{"formula": "Si", "sg": "Fd-3m", "case": "Si primary knock-on atom (PKA), E_PKA = 20.6 eV, one run, T = 0 K, 144 atoms, CN = 4 (Si), initial velocity along [1 0.28 0.54], 26° off the PKA→bonded neighbor vector, impact parameter b = 1.0 Å to Si 2.1 Å ahead", "xc": "r²SCAN molecular dynamics", "remark": "from the last frame, without relaxing", "number of vacant Si sites left": 1, "number of atoms left out of place (interstitial, shifted or on another element's site)": 1, "number of atoms that took a like atom's site": 0.00, "final distance of the struck atom from its site [Å]": 0.3}